Crystal & Space group & Case & Functional & Ionization energy [eV] \\
\hline
(11-20)-oriented rhombohedral KClF$_{2}$ surface & R-3m & 8.6 Å film & r2SCAN+D3(BJ)-ATM & 6.83 \\